{"compound": "La6IrAg5", "space_group": "Cmmm", "method": "r2SCAN", "reflectance (450 nm) [%]": 46, "reflectance (550 nm) [%]": 55, "reflectance (633 nm) [%]": 48, "reflectance (650 nm) [%]": 47}
{"compound": "tetragonal Ag1 Zn5 Zr4", "space_group": "#123", "method": "r2SCAN", "reflectance (450 nm) [%]": 52, "reflectance (550 nm) [%]": 57, "reflectance (633 nm) [%]": 55, "reflectance (650 nm) [%]": 55}
{"compound": "Sr2CaGeO", "space_group": "P4/mmm", "method": "r2SCAN", "reflectance (450 nm) [%]": 36, "reflectance (550 nm) [%]": 35, "reflectance (633 nm) [%]": 35, "reflectance (650 nm) [%]": 35}
{"compound": "tetragonal Ag1 Hf2 Nb1", "space_group": "#123", "method": "r2SCAN", "reflectance (450 nm) [%]": 48, "reflectance (550 nm) [%]": 50, "reflectance (633 nm) [%]": 54, "reflectance (650 nm) [%]": 55}
{"compound": "Pd4AgSb", "space_group": "C2/m", "method": "r2SCAN", "reflectance (450 nm) [%]": 51, "reflectance (550 nm) [%]": 58, "reflectance (633 nm) [%]": 62, "reflectance (650 nm) [%]": 63}
{"compound": "YSc2In9", "space_group": "P4/mmm", "method": "r2SCAN", "reflectance (450 nm) [%]": 62, "reflectance (550 nm) [%]": 71, "reflectance (633 nm) [%]": 72, "reflectance (650 nm) [%]": 72}
{"compound": "SrCaGaGe", "space_group": "Amm2", "method": "r2SCAN", "reflectance (450 nm) [%]": 45, "reflectance (550 nm) [%]": 44, "reflectance (633 nm) [%]": 47, "reflectance (650 nm) [%]": 46}
{"compound": "orthorhombic Hf1 Rh1 Zn2", "space_group": "#59", "method": "r2SCAN", "reflectance (450 nm) [%]": 53, "reflectance (550 nm) [%]": 53, "reflectance (633 nm) [%]": 52, "reflectance (650 nm) [%]": 52}
{"compound": "VCo7", "space_group": "P-6m2", "method": "r2SCAN", "reflectance (450 nm) [%]": 70, "reflectance (550 nm) [%]": 66, "reflectance (633 nm) [%]": 66, "reflectance (650 nm) [%]": 66}
{"compound": "tetragonal Pt1 Rh1", "space_group": "#123", "method": "r2SCAN", "reflectance (450 nm) [%]": 76, "reflectance (550 nm) [%]": 79, "reflectance (633 nm) [%]": 80, "reflectance (650 nm) [%]": 81}
{"compound": "hexagonal Cu1 Hf3 Ni2 Zn3", "space_group": "#189", "method": "r2SCAN", "reflectance (450 nm) [%]": 56, "reflectance (550 nm) [%]": 57, "reflectance (633 nm) [%]": 56, "reflectance (650 nm) [%]": 54}
{"compound": "trigonal Ba1 La1 Pt2 Sb2", "space_group": "#164", "method": "r²SCAN+rVV10", "reflectance (450 nm) [%]": 29, "reflectance (550 nm) [%]": 35, "reflectance (633 nm) [%]": 42, "reflectance (650 nm) [%]": 42}